Formula, Symmetry, Functional, Result
rhombohedral Ca2Mg4Zn intermetallic, #166, r2SCAN meta-GGA, "real part of the dielectric function at 633 nm -18; optical dielectric constant (imaginary part, 633 nm) 12"
Ca3Ni4In7, C2/m, r2SCAN meta-GGA, "real part of the dielectric function at 633 nm -8.7; optical dielectric constant (imaginary part, 633 nm) 18"
orthorhombic Gd2InSbO7, #74, r2SCAN meta-GGA, "a-axis hole mass mh,a 0.69 m_0; m*h,b 1.6 m_0; effective hole mass along the crystallographic c axis 4.4 m_0"
tetragonal CoFeAlS4 (cobalt iron aluminum sulfide), #91, r2SCAN meta-GGA, "B/G ratio 1.95; P-wave velocity VP 6.61 km/s; transverse elastic wave velocity vt 3.64 km/s; average acoustic velocity 4.06 km/s; θD 474 K; κL,min 1.2 W m⁻¹ K⁻¹"
monoclinic Tl3TiCl7 (thallium titanium chloride), #8, r²SCAN+rVV10, electron effective mass at 19° from the c axis 4.0 m_0; effective mass of electrons along the crystallographic b axis 4.6 m_0; me* (19° from a*) 6.3 m_0
CaCoBN, P4/nmm, r2SCAN meta-GGA, Co quadrupolar coupling magnitude 36.1 MHz; highest-frequency Co NQR line 7.73 MHz; Vzz at the B nucleus -2.33 ×10²¹ V/m²; boron electric field gradient (EFG) asymmetry parameter 0.00; B quadrupolar coupling magnitude 2.29 MHz; highest-frequency B NQR line 1.14 MHz
tetragonal FeNi intermetallic, #129, r2SCAN meta-GGA, shortest Ni–Ni distance 2.46 Å; shortest Fe–Fe distance 2.48 Å
YbPd2Al3, P6/mmm, r2SCAN meta-GGA, first-neighbor distance r(Pd–Al) 2.56 Å; first-neighbor distance r(Yb–Pd) 2.96 Å
rhombohedral TlLaI (thallium lanthanum iodide), #166, r²SCAN+rVV10, Vzz at the I nucleus -4.36 ×10²¹ V/m²; iodine electric field gradient (EFG) asymmetry parameter 0.00; I quadrupolar coupling magnitude 72.5 MHz; highest-frequency I NQR line 21.8 MHz
cubic CuSc5S8 (copper scandium sulfide), #216, r2SCAN meta-GGA, first-neighbor distance r(Cu–S) 2.35 Å; first-neighbor distance r(Sc–S) 2.44 Å
rhombohedral Tl4Ce3YS8 (thallium cerium yttrium sulfide), #166, HSE06 hybrid DFT, theoretical electronic band gap 2.4 eV
monoclinic Fe2Pd8Cu intermetallic, #12, r2SCAN meta-GGA, theoretical electronic band gap 0.0 eV